Computed values

crystal & symmetry & functional & remark & electron band mass [m₀] \\
\hline
AgCuGa2SeSTe2 & P1 & r2SCAN & - & 0.10 \\
ordered AlP0.25As0.5Sb0.25 & #160 & SCAN & - & 0.33 \\
ordered ZnIn0.5Ga1.5O4 & #166 & PBEsol & - & 0.22 \\
FrRbTiCl6 & #216 & r2SCAN & doubtful & 2.99 \\
Cs2HgGeCl6 & #225 & mBJ & - & 0.29 \\
HfV2WO10 & #75 & mBEEF & doubtful & 1.06 \\
SnSbAsO6 & #149 & r2SCAN & - & 0.34 \\
ScLuO3 & #187 & PBEsol & - & 0.43 \\
CsLiCdS2 & #119 & LAK & - & 0.29 \\
K3La3S3TeSe2 & Cm & PBEsol & doubtful & 0.65 \\
Cd6S4SeTe & #156 & r2SCAN+D4 & doubtful: the gap is so narrow that the bands may be inverted & 0.11 \\
Ga4Al2AsP5 & #8 & r2SCAN & doubtful & 0.33 \\
InGaAlAs3 & #8 & HSE06 & - & 0.07 \\
NaZn2AlS4 & #121 & vdW-DF3-opt2 & - & 0.21 \\
Ba2CaB2Se6 & C2/m & HISS & - & 0.77 \\
Na2AlGaTe4 & I-42m & r2SCAN-L & - & 0.29 \\
NaGeCl3 & #161 & vdW-DF2 & doubtful & 0.90 \\
ordered CsIn0.5Ga0.5Se2 & #5 & LDA & - & 0.24 \\
Cd5ZnSe3STe2 & #8 & rev-vdW-DF2 & doubtful: the gap is so narrow that the bands may be inverted & 0.05 \\
TiMnRhSi & #216 & SCAN & - & 0.55 \\
ordered Mg1.5Zn0.5SiS4 & #166 & r2SCAN & - & 0.24 \\
Cu2HgSiSSe3 & Cm & HSE06 & - & 0.14 \\
CsRbAgCl7 & #119 & PBEsol & - & 0.38 \\
KTlHfF6 & P312 & vdW-DF3-opt2 & - & 1.21 \\